DFT results

- rearranged form of amorphous HfO2 with F, then modified (added HF: 0.8 per nm²), recoil ejection of H from the surface, H atom 2.64 Å below the topmost atom, with 1 H-O bond to the surface, recoil along the outward surface normal, 1.19 nm² cell, 0 K: r2SCAN molecular dynamics (remark: not checked against measurements; a learned potential made the glass) residual outward E_k of escaped H (est., E_recoil = 7.959 eV) 0.16 eV